Task: estimate the r2SCAN+rVV10 result for a surface In atom (bonded to 5 O, and to S of the adsorbate; 1.2 Å below the adsorbate-free surface's top heavy atom) beside intact adsorbed EtSH on uncovered (111) face of In2O3 in its bixbyite form (coverage 0.56 per nm²) (remark: at best metastable, as a reacted form is lower).
Answer: minimum In–O bond length 2.12 Å, longest In–O bond length 2.23 Å and In–S bond length to the adsorbate 2.81 Å